compound & system & theory & remark & ⁶⁷Zn isotropic hf coupling [MHz] & ⁶⁷Zn hyperfine coupling A$_{xx}$ (smallest-magnitude principal value) [MHz] & ⁶⁷Zn hyperfine principal value (intermediate in magnitude) [MHz] & principal value of A(⁶⁷Zn) with the largest magnitude [MHz] \\
\hline
amorphous Ga-Zn oxide (Ga:Zn = 1:1) & Zn atom (neighbours O at 1.97, 1.99, 1.99 and 2.04 Å; nearest metal Ga at 2.77 Å; 5.29 Å from the defect) at an O vacancy (charge +1; the missing O was bonded to 2 Ga and 1 Zn; nearest metals Ga at 1.5 Å, Ga at 2.0 Å, Zn at 2.1 Å, Ga at 3.3 Å and Ga at 3.4 Å) & r2SCAN & not checked against measurements; a learned potential made the glass; the isotropic part lacks core polarization; this form is never the stable one in HSE06 & 12.4 & 11.8 & 11.9 & 13.4 \\
a-InGaZnO$_4$ cooled at a rate of 3 × 10¹² K/s & Zn atom (neighbours O at 1.94, 1.94, 1.99 and 2.05 Å; H at 2.13 Å; nearest metal Zn at 2.81 Å; 2.13 Å from the defect) at interstitial H (charge 0; as H on metal; nearest metals Zn at 1.8 Å, Zn at 2.1 Å, In at 2.6 Å, Zn at 2.8 Å and In at 3.1 Å) & r2SCAN & a learned potential made the glass; the structure isn't a minimum in HSE06; the isotropic part lacks core polarization; this form is never the stable one in HSE06 & -26.8 & -22.8 & -27.6 & -30.0 \\
a-Ga-Zn-O (cation ratio Ga:Zn = 1:5) & Zn atom (neighbours O at 1.93, 1.98 and 2.00 Å; H at 1.68 Å; nearest metal Ga at 2.95 Å; 1.68 Å from the defect) at an O vacancy holding one H (charge 0; as H on metal; the missing O was bonded to 1 Ga and 3 Zn; nearest metals Ga at 1.6 Å, Zn at 2.0 Å, Zn at 2.1 Å, Zn at 2.8 Å and Ga at 3.2 Å) & HSE06 on r2SCAN geometries & not checked against measurements; a learned potential made the glass; the isotropic part lacks core polarization; this form is never the stable one in HSE06 & 82.7 & 76.5 & 77.3 & 94.2 \\
amorphous In-Zn oxide (In:Zn = 1:5) & Zn atom (neighbours O at 1.88 and 1.89 Å; nearest metal Zn at 2.48 Å; 2.3 Å from the defect) with the most spin in its sphere at an O vacancy (charge +1; the missing O was bonded to 1 In and 3 Zn; nearest metals Zn at 1.7 Å, Zn at 2.3 Å, Zn at 2.4 Å, In at 2.6 Å and Zn at 3.3 Å) & LAK on r2SCAN geometries & not checked against measurements; a learned potential made the glass; the isotropic part lacks core polarization; this form is never the stable one in HSE06 & 337 & 325 & 329 & 357 \\
a-In-Zn-O (cation ratio In:Zn = 1:3) & Zn atom (neighbours O at 1.94, 1.98 and 2.04 Å; nearest metal Zn at 2.82 Å; 1.9 Å from the defect) with the most spin in its sphere at an O vacancy (charge +1; the missing O was bonded to 1 In and 3 Zn; nearest metals Zn at 1.9 Å, Zn at 1.9 Å, Zn at 2.5 Å, In at 2.6 Å and In at 3.3 Å) & LAK on r2SCAN geometries & not checked against measurements; a learned potential made the glass; it may ionize in a larger cell; the isotropic part lacks core polarization; this form is never the stable one in HSE06 & 238 & 228 & 231 & 255 \\
a-In-Zn-O (cation ratio In:Zn = 5:1) & Zn atom (neighbours O at 1.98, 2.03, 2.03 and 2.09 Å; H at 1.85 Å; nearest metal Zn at 2.98 Å; 1.85 Å from the defect) at interstitial H (charge 0; as H on metal; nearest metals Zn at 1.9 Å, Zn at 2.8 Å, Zn at 3.0 Å, In at 3.0 Å and In at 3.1 Å) & r2SCAN & a learned potential made the glass; the isotropic part lacks core polarization; this form is never the stable one in HSE06 & -45.3 & -36.4 & -43.5 & -56.1 \\
amorphous In-Ga-Zn oxide (In:Ga:Zn = 1:1:2) & Zn atom (neighbours O at 1.87, 1.96 and 1.99 Å; nearest metal Zn at 2.73 Å; 4.22 Å from the defect) at an O vacancy holding one H (charge 0; as H on metal; the missing O was bonded to 1 Ga and 2 Zn; nearest metals Ga at 1.8 Å, Zn at 2.1 Å, Zn at 2.7 Å, Zn at 2.8 Å and Zn at 3.7 Å) & LAK on r2SCAN geometries & not checked against measurements; a learned potential made the glass; it may ionize in a larger cell; the isotropic part lacks core polarization; this form is never the stable one in HSE06 & 108 & 99.0 & 103 & 122 \\
a-Ga-Zn-O (cation ratio Ga:Zn = 1:2) & Zn atom (neighbours O at 1.94, 1.95, 2.01 and 2.09 Å; nearest metal Zn at 2.85 Å; 4.9 Å from the defect) at an O vacancy (charge +1; the missing O was bonded to 1 Ga and 2 Zn; nearest metals Ga at 1.9 Å, Zn at 2.2 Å, Zn at 2.3 Å, Zn at 3.3 Å and Zn at 3.4 Å) & HSE06 on r2SCAN geometries & not checked against measurements; a learned potential made the glass; the isotropic part lacks core polarization; this form is never the stable one in HSE06 & 13.9 & 13.2 & 13.4 & 15.2 \\
a-In–Ga–Zn–O with cation ratio In:Ga:Zn = 1:3:6 & Zn atom (neighbours O at 1.88, 1.90 and 2.08 Å; H at 1.76 Å; nearest metal Zn at 2.69 Å; 1.76 Å from the defect) at an O vacancy holding two H (charge +1; as two H on metals; the missing O was bonded to 4 Zn; nearest metals Zn at 1.8 Å, Zn at 2.1 Å, Zn at 2.5 Å, Zn at 2.8 Å and Ga at 3.4 Å) & HSE06 on r2SCAN geometries & a learned potential made the glass; the structure isn't a minimum in HSE06; the isotropic part lacks core polarization; this form is never the stable one in HSE06 & -30.4 & -21.5 & -31.1 & -38.7 \\
amorphous In-Ga-Zn oxide (In:Ga:Zn = 5:1:6) & Zn atom (neighbours O at 1.93, 1.94, 1.96 and 2.03 Å; nearest metal Zn at 2.91 Å; 4.52 Å from the defect) at interstitial H (charge 0; as H on metal; nearest metals Zn at 1.7 Å, In at 2.3 Å, In at 2.5 Å, In at 3.1 Å and Zn at 3.2 Å) & HSE06 on r2SCAN geometries & a learned potential made the glass; the structure isn't a minimum in HSE06; the isotropic part lacks core polarization; this form is never the stable one in HSE06 & -2.0 & -1.0 & -2.1 & -2.9 \\
a-In–Ga–Zn–O with cation ratio In:Ga:Zn = 2:1:3 & Zn atom (neighbours O at 1.87, 1.88 and 1.96 Å; nearest metal Ga at 2.96 Å; 2.08 Å from the defect) at an O vacancy (charge +1; the missing O was bonded to 2 In and 2 Zn; nearest metals In at 1.9 Å, Zn at 2.1 Å, In at 2.4 Å, Zn at 2.5 Å and Zn at 3.5 Å) & LAK on r2SCAN geometries & not checked against measurements; a learned potential made the glass; the isotropic part lacks core polarization; this form is never the stable one in HSE06 & 18.6 & 10.4 & 16.4 & 29.1 \\
a-In-Zn-O (cation ratio In:Zn = 1:2) & Zn atom (neighbours O at 1.86 and 1.89 Å; nearest metal Zn at 2.65 Å; 2.22 Å from the defect) with the most spin in its sphere at an O vacancy holding one H (charge 0; as H on metal; the missing O was bonded to 1 In and 3 Zn; nearest metals Zn at 2.0 Å, Zn at 2.2 Å, Zn at 2.3 Å, In at 2.4 Å and Zn at 2.7 Å) & r2SCAN & not checked against measurements; a learned potential made the glass; it may ionize in a larger cell; the isotropic part lacks core polarization; this form is never the stable one in HSE06 & 284 & 270 & 279 & 303 \\
a-In–Ga–Zn–O with cation ratio In:Ga:Zn = 1:1:4 & Zn atom (neighbours O at 1.94, 1.97 and 2.00 Å; nearest metal Zn at 2.95 Å; 1.91 Å from the defect) with the most spin in its sphere at an O vacancy (charge +1; the missing O was bonded to 4 Zn; nearest metals Zn at 1.8 Å, Zn at 1.9 Å, Zn at 2.0 Å, Zn at 3.0 Å and Zn at 3.3 Å) & r2SCAN & not checked against measurements; a learned potential made the glass; it may ionize in a larger cell; the isotropic part lacks core polarization; this form is never the stable one in HSE06 & 396 & 388 & 389 & 412 \\
amorphous In-Ga-Zn oxide (In:Ga:Zn = 2:3:1) & Zn atom (neighbours O at 1.95, 2.11, 2.15, 2.26 and 2.38 Å; H at 1.76 Å; nearest metal Ga at 3.08 Å; 1.76 Å from the defect) at interstitial H (charge 0; as H on metal; nearest metals Zn at 1.8 Å, Ga at 2.6 Å, Ga at 2.7 Å, Ga at 2.9 Å and Zn at 3.1 Å) & HSE06 on r2SCAN geometries & a learned potential made the glass; the isotropic part lacks core polarization; this form is never the stable one in HSE06 & 35.0 & 24.1 & 28.9 & 52.0 \\
amorphous In-Ga-Zn oxide (In:Ga:Zn = 5:1:3) & Zn atom (neighbours O at 1.91, 1.96 and 1.97 Å; nearest metal Zn at 2.66 Å; 1.71 Å from the defect) at an O vacancy (charge +1; the missing O was bonded to 2 In and 2 Zn; nearest metals Zn at 1.7 Å, In at 2.1 Å, In at 2.2 Å, Zn at 2.9 Å and Zn at 3.4 Å) & r2SCAN & not checked against measurements; a learned potential made the glass; the structure isn't a minimum in HSE06; it may ionize in a larger cell; the isotropic part lacks core polarization; this form is never the stable one in HSE06 & 177 & 169 & 170 & 192 \\
a-In–Ga–Zn–O with cation ratio In:Ga:Zn = 1:2:1 & Zn atom (neighbours O at 1.89, 1.92, 1.99 and 2.15 Å; nearest metal In at 2.92 Å; 4.43 Å from the defect) at interstitial H (charge 0; as H on metal; nearest metals Zn at 1.7 Å, Ga at 2.5 Å, Ga at 2.8 Å, Ga at 2.9 Å and In at 2.9 Å) & LAK on r2SCAN geometries & a learned potential made the glass; the isotropic part lacks core polarization; this form is never the stable one in HSE06 & -5.1 & -3.1 & -5.6 & -6.5 \\
amorphous In-Ga-Zn oxide (In:Ga:Zn = 1:3:2) & Zn atom (neighbours O at 1.88, 1.95, 2.03 and 2.05 Å; nearest metal Zn at 2.79 Å; 4.51 Å from the defect) at an O vacancy (charge +1; the missing O was bonded to 3 Ga; nearest metals Ga at 1.7 Å, Ga at 1.7 Å, Zn at 3.1 Å, Ga at 3.3 Å and Zn at 3.3 Å) & r2SCAN & not checked against measurements; a learned potential made the glass; the isotropic part lacks core polarization; this form is never the stable one in HSE06 & 9.9 & 8.8 & 9.1 & 11.8 \\
amorphous In-Ga-Zn oxide (In:Ga:Zn = 2:1:2) & Zn atom (neighbours O at 1.85, 1.91 and 2.10 Å; nearest metal Zn at 2.73 Å; 1.89 Å from the defect) at an O vacancy (charge +1; the missing O was bonded to 1 In and 3 Zn; nearest metals Zn at 1.6 Å, Zn at 1.9 Å, In at 2.5 Å, Zn at 3.2 Å and Zn at 3.5 Å) & LAK on r2SCAN geometries & not checked against measurements; a learned potential made the glass; the isotropic part lacks core polarization; this form is never the stable one in HSE06 & 141 & 130 & 135 & 159 \\